Calculated properties

Co7Au2 (P-31m, #162) was studied in DFT (PBEsol), where its density of states within about 0.2 eV of the Fermi level equals 0.968 states/eV per atom, its spin polarisation near the Fermi level equals -67.17 % and its largest spin moment on one atom equals 1.672 μB.